Computed values

PBE gives the (0001) surface of InGaO3 [R-3] (14.3 Å film) a valence band maximum below the vacuum level of 6.1 eV.

HSE06 gives a (11-20)-oriented surface of rhombohedral GaAl4As3Sb2 [#160] (thickness t = 8.3 Å) a valence band maximum below the vacuum level of 5.5 eV.

PBEsol predicts that the (110) surface of 3C-SiC [F-43m] (20.1 Å film, hydrogen-capped) has a valence band maximum below the vacuum level of 5.0 eV.

PBE gives a (001)-oriented surface of wolframite-type MnWO4 (thickness t = 5.0 Å) a valence band maximum below the vacuum level of 5.6 eV.

PBEsol gives a (110)-oriented surface of tetragonal TiS2 [#122] (thickness t = 7.6 Å) a valence band maximum below the vacuum level of 6.6 eV.

PBEsol predicts that the (110) surface of Cs2PtH3F3 [Fmm2] (9.3 Å film) has a valence band maximum below the vacuum level of 5.5 eV.

PBE gives a sheet of GaSe a valence band maximum below the vacuum level of 5.4 eV.

PBEsol gives the (11-20) surface of CdZnSe2 [P3m1] (4.2 Å film) a valence band maximum below the vacuum level of 6.0 eV.